Simulation summary

Calculations on MgY2Sn9 (space group P4/mmm) with BEEF-vdW yield a density of states within about 0.4 eV of the Fermi level of 0.497 states/eV per atom.

Calculations on O at the N position (O(N)) (site 2 of 3) in Hf4Zr2CN5 (space group C2/m) (1 of 15 replaced) with DFT (PBEsol) yield a density of states within about 0.4 eV of the Fermi level of 0.290 states/eV per atom.

Calculations on a neutral Pt vacancy (V(Pt)) (4-fold site) in Sr2Pt3PdAl4 (space group P-4m2) (30-site supercell) with HSE06 hybrid DFT yield a density of states within about 0.4 eV of the Fermi level of 0.387 states/eV per atom.

Calculations on Nb substituting for Zr in YZr2Pt9 (space group P4/mmm) (1 in 4) with DFT (PBEsol) yield a density of states within about 0.4 eV of the Fermi level of 0.263 states/eV per atom.

Calculations on Ba substituting for La (16-fold site) in La2Pd5Zn2 (space group P4/mmm) (1 in 8) with SG4 yield a density of states within about 0.4 eV of the Fermi level of 0.404 states/eV per atom.

With DFT (PBEsol), we obtain for a neutral Sr vacancy (V(Sr)) in Sr2Ca6IrPd (space group Fm-3m) (30-site supercell) a density of states within about 0.4 eV of the Fermi level of 0.728 states/eV per atom.

Calculations on a neutral N vacancy (V(N)) (next to 3 Hf and 3 Nb) in HfNbN2 (space group P-6m2) (48-site supercell) with r²SCAN+SOC yield a density of states within about 0.4 eV of the Fermi level of 0.299 states/eV per atom.

Calculations on Ti5Se4 (space group I4/m) with r²SCAN+SOC yield a density of states within about 0.4 eV of the Fermi level of 0.745 states/eV per atom.